Simulation summary

Task: estimate the DFT (LDA) result for InGa2AlAs4 [Cm].
Answer: mean atomic volume 23.5 Å3/atom

Q: What does BEEF-vdW give for In2Bi2Se5 [P-3m1] (-4.5% biaxial strain in the (0001) plane, other dimensions held) (remark: without LO-TO splitting)?
A: The top zone-centre optical mode is 179 cm⁻¹.

Q: What does r2SCAN+SOC give for Y2ZnGa intermetallic [Amm2, orthorhombic]?
A: The mean atomic volume is 23.6 Å3/atom.

Q: What does DFT-r2SCAN give for BaCuNiGa intermetallic [R3m, rhombohedral] (at the lattice parameters of BaIrNiGa)?
A: The basal-plane ρλ is 10.46 10⁻¹⁶ Ω m² and the ρ × λ parallel to the c axis is 27.50 10⁻¹⁶ Ω m².

Q: What does PET-OMat-S (machine-learned potential) give for Nb2IrPt5 [I4/mmm] (-3% uniaxial strain along [100])?
A: The lowest Γ-point phonon frequency excluding acoustic modes (imaginary reported as negative) is 48.65 cm⁻¹.

Task: estimate the TPSS result for cesium lutetium indium fluoride (CsLuInF7) [Amm2, orthorhombic] (remark: doubtful).
Answer: harmonic mean of the directional hole effective masses 5.239 m_0

Task: estimate the DFT-PBEsol result for Ta3NbAs4O4 [P1, triclinic].
Answer: density of electronic states g(E) within roughly 0.4 eV on either side of the Fermi level 0.405 states/eV per atom

Q: What does DFT-r2SCAN give for TaNi5 intermetallic [F-43m, cubic] (-2.4% axial strain in the [111] direction)?
A: The a-axis length is 6.497 angstrom, the crystal density is 11.50 g/cm³, the average distance from each atom to its closest neighbor is 2.396 angstrom, the shortest Ta–neighbor distance in the first coordination shell is 2.671 angstrom, the d_max from Ta to its first coordination shell is 2.836 angstrom and the avg. transverse strain εT is 0.713 %.